Crystal	Symmetry	Method	Remark	Magnetization M [Bohr magnetons per atom]
AuCTaV	P3̄m1, trigonal	r2SCAN	-	0.0
NaLi2Al3Sb2Te2Br2	P3m1	r2SCAN+rVV10	-	0.0
Co₁₃Ge₃	Pm3̄m, cubic	r2SCAN	-	1.4
Ru₃Y₅	P6₃/mcm, hexagonal	r2SCAN	the magnetic order is undecided	0.0
Ga₁₀PdTi₄Zn	P4/mmm, tetragonal	r2SCAN	-	0.0
Ge₂S₆Sn	Fdd2, orthorhombic	r2SCAN+rVV10	-	0.0
MoO₅Pb₂	C2/m, monoclinic	r2SCAN	-	0.0
Ru3Ta4O14	P42/mnm	r2SCAN	the magnetic order is undecided	0.1
HgInK₃S₄	P2₁2₁2₁, orthorhombic	r2SCAN	-	0.0
CsGa₂Sn₂Zr₄	Cmmm, orthorhombic	r2SCAN	-	0.0
Ba2LuScH2O4	C2	r2SCAN	-	0.0
CaLi₄N₆Si₂Sr₂	C2/m, monoclinic	HSEsol	-	0.0
Ga₇O₂₈RhTi₈	P1, triclinic	HSE06	-	0.0
Cd₇GeMg₁₄Se₃₄Zn₁₄	Cm, monoclinic	HSEsol	-	0.0
Zr5TiMo12O47Se	Cm	r2SCAN+rVV10	-	0.0
CoOReTi₃V	I4₁md, tetragonal	r2SCAN	the magnetic order is undecided	0.1